DFT results

Compound, Symmetry, System, Functional, Remark, Result
ZrB2, #191, "W diffusion by exchange with a vacancy, substitutional on the Zr site, paired with V_Zr", r²SCAN, -, Bader atomic charge of tungsten in the transition-state configuration 0.88 e; m_W at the TS 0.63 Bohr magnetons; saddle-point relaxation volume -0.2 Å^3; shortest W–B separation in the transition-state geometry 2.13 Å; shortest W–Zr separation in the transition-state geometry 2.63 Å
amorphous InGaZnO_x (In/Ga/Zn molar ratio 1/1/2), -, "O vacancy (charge +1; the missing O was bonded to 1 Ga and 3 Zn; nearest metals Ga at 1.6 Å, Zn at 2.0 Å, Zn at 2.1 Å, Zn at 2.3 Å and Zn at 3.3 Å)", LAK on r2SCAN geometries, not checked against measurements; a learned potential made the glass; this form is never the stable one in HSE06, "second-moment width √M_2 of the full In, Ga and H ESR hyperfine envelope 49.7 mT; standard deviation σ of the entire In, Ga and H hyperfine pattern in ESR after removing the nucleus with the largest contribution 7.1 mT; participation ratio P of the spin distribution (~160-atom cell, whole cell = 1) 0.057"